When P2 on Ru(0001) is calculated with rev-vdW-DF2 (remark: this method missed its lab check; a pose with a barely broken bond is lower; some starts fell apart, so it may be short-lived), the formation energy (against PH3(g) and H2(g)) is -3.60 eV.